{"formula": "Ti₂O", "case": "(101̄0)-oriented film, about 10 Å thick, with Co for the outermost Ti", "xc": "PW91", "magnetization M [Bohr magnetons per atom]": 0.15}